r²SCAN gives triclinic BaHfSe$_{3}$ (P-1, no. 2) a r2SCAN electronic dielectric constant of 10.03.
r²SCAN predicts that triclinic Ag$_{2}$CdSnTe$_{2}$Se$_{2}$ (P1, no. 1) has a r2SCAN electronic dielectric constant of 10.12.
r²SCAN predicts that rhombohedral Sr$_{6}$P$_{3}$N (R-3, no. 148) has a r2SCAN electronic dielectric constant of 5.92.
r²SCAN predicts that orthorhombic KCu$_{2}$NbS$_{4}$ (Ama2, no. 40) has a r2SCAN electronic dielectric constant of 5.01.
r²SCAN predicts that LiBaN (Pnma) has a r2SCAN electronic dielectric constant of 7.09.
r²SCAN predicts that chalcopyrite CdSiAs$_{2}$ (I-42d, no. 122) has a r2SCAN electronic dielectric constant of 11.38. As measured, it has an electronic permittivity of 11.6 (in the basal plane).
r²SCAN predicts that tetragonal Sr$_{2}$CaTi$_{3}$O$_{9}$ (P4/mmm, no. 123) has a r2SCAN electronic dielectric constant of 5.60.
r²SCAN predicts that rhombohedral Sr$_{6}$YGa(BO$_{3}$)$_{6}$ (R-3, no. 148) has a r2SCAN electronic dielectric constant of 3.06.
r²SCAN predicts that monoclinic GeSiS$_{3}$ (P2$_{1}$/c, no. 14) has a r2SCAN electronic dielectric constant of 5.85.
r²SCAN gives hexagonal Tl$_{3}$BO$_{3}$ (P6$_{3}$/m, no. 176) a r2SCAN electronic dielectric constant of 5.45.
r²SCAN predicts that monoclinic In$_{5}$As$_{3}$S$_{3}$ (Cm, no. 8) has a r2SCAN electronic dielectric constant of 8.11.
r²SCAN gives cubic MgHg$_{3}$S$_{4}$ (P-43m, no. 215) a r2SCAN electronic dielectric constant of 7.18.
r²SCAN gives Y2Mo3O12 (C2/c) a r2SCAN electronic dielectric constant of 4.08.
r²SCAN predicts that orthorhombic ZnAlAsS (Pca2$_{1}$, no. 29) has a r2SCAN electronic dielectric constant of 6.79.
r²SCAN predicts that monoclinic AgZnGaS$_{3}$ (Cm, no. 8) has a r2SCAN electronic dielectric constant of 6.04.
r²SCAN gives kesterite-type Cu$_{2}$MgSnSe$_{4}$ a r2SCAN electronic dielectric constant of 11.07.
r²SCAN gives Ag2CdGeSe4 (I-4) a r2SCAN electronic dielectric constant of 8.47.
r²SCAN predicts that Zn2GaO2N (Cmc21) has a r2SCAN electronic dielectric constant of 4.70.
r²SCAN gives monoclinic Mg$_{2}$CdSe$_{3}$ (C2/c, no. 15) a r2SCAN electronic dielectric constant of 6.89.
r²SCAN gives cubic Mg$_{3}$HgTe$_{4}$ (P-43m, no. 215) a r2SCAN electronic dielectric constant of 6.29.
r²SCAN predicts that trigonal BaCa(CO$_{3}$)$_{2}$ (P321, no. 150) has a r2SCAN electronic dielectric constant of 2.69.
r²SCAN predicts that NaLaS2 (I41/amd) has a r2SCAN electronic dielectric constant of 5.01.
r²SCAN predicts that Lu(ClO4)3·3H2O (P-1) has a r2SCAN electronic dielectric constant of 2.40.
r²SCAN gives tetragonal Ba$_{2}$HfO$_{4}$ (I4/mmm, no. 139) a r2SCAN electronic dielectric constant of 4.07.